Simulation summary

A surface O atom (bonded to Zn and Ga, and to Ga of the adsorbate; 0.6 Å below the adsorbate-free surface's top heavy atom) beside the adsorbed product of the step O-GaEt2* + H2O → O-GaEt(OH)* + C2H6 (earlier: GaEt3 binds at O-H and loses Et as C2H6) on a-InGaZnO4 (6.9 OH/nm²) (coverage 0.86 × 10¹⁴ cm⁻²) was studied in r2SCAN ΔSCF on r2SCAN+rVV10 geometries (remark: its lab check passed, but had no case like this; one small patch, and a learned potential made the glass; the surface is metastable, as it has a lower form; the product may have lower forms), where its O 1s binding energy (referenced to the vacuum level of the adsorbate-free surface, calibrated to one measured line) equals 535.05 eV, its O 1s binding energy shift relative to the substrate peak equals 0.51 eV, its ΔBE_initial(O 1s) vs. substrate peak equals -0.05 eV and its final-state component of the O 1s CLS (referenced to the substrate line) equals 0.56 eV.